DFT results

rev-vdW-DF2 run on H/Si(100)-(2×1) at 1 ML coverage (one H on each dimerized Si), band of the Si-H stretch of SiH bonded to three Si (3 modes per cell) at the reacting site after the step Si-H* + SiCl4 → Si-SiCl3* + HCl, simulation cell of 1.2 nm² (remark: not checked against measurements; the product may have lower forms) finished: infrared intensity (per cell, field normal to the surface) = 25 km/mol